With HSEsol, we obtain for a sheet of In2GaAl3S9 (on the lattice of In2GaSb3S9) (remark: doubtful) a CBM depth below vacuum of 4.57 eV. Calculations on a sheet of Sn2S3Se with LDA (remark: doubtful) yield a CBM depth below vacuum of 5.45 eV.